{"formula": "Y2Sc2InN5", "sg": "I4mm", "case": "biaxially strained by +1% in the (001) plane", "xc": "MACE-MPA-0 (machine-learned potential)", "ΔE vs. the undeformed cell [meV per atom]": 2.716, "⟨σ_∥⟩ (tension positive) [GPa]": 3.225}